First-principles data

Crystal  Symmetry  Case  expt.  Theory  Result
defect chalcopyrite ZnGa2Te4  I-4  -  a = 5.937 Å (thiogallate)  PBE  a-axis lattice constant 6.067 angstrom; length of lattice vector c 12.02 angstrom
β-MoSi2  P6222  P substituting for Si, 16.7% P  -  r2SCAN  a-axis lattice constant 4.592 angstrom; length of lattice vector c 6.607 angstrom; avg. dopant–NN distance (10 neighbors) 2.612 angstrom; per-atom volume change ΔV/V0 0.456 %
ordered CdSe0.5Te0.5  R3m  P_Se, substituted fraction x = 1/7  -  PBE  a-axis lattice constant 4.501 angstrom; length of lattice vector c 22.27 angstrom; avg. dopant–NN distance (4 neighbors) 2.530 angstrom; per-atom volume change ΔV/V0 -1.216 %
pyrite-type SnO2  Pa-3  Fe_Sn, substituted fraction x = 1/8  -  PBE  a-axis lattice constant 5.114 angstrom; avg. dopant–NN distance (6 neighbors) 1.960 angstrom; per-atom volume change ΔV/V0 -3.208 %